Computed values

We ran PBEsol on the (010) surface of CrIr5 [Cmmm] (17.0 Å film) and found that its surface energy per unit area is 3.1 J/m2.
When a (001)-oriented surface of CoVO4 (cobalt vanadium oxide) [No. 12] (d_slab = 11.8 Å) is calculated with r2SCAN+rVV10 (remark: doubtful: it includes the strain energy of another functional's geometry), the surface energy per unit area is 1.2 J/m2.
We ran LDA on a (001)-oriented surface of pyrite-type palladium diselenide (d_slab = 9.3 Å) (remark: doubtful: it includes the strain energy of another functional's geometry) and found that its surface energy per unit area is 0.7 J/m2.
We ran r²SCAN on a (110)-oriented surface of CaYAuGe (calcium yttrium gold germanide) [No. 216] (d_slab = 5.0 Å) and found that its surface energy per unit area is 0.8 J/m2.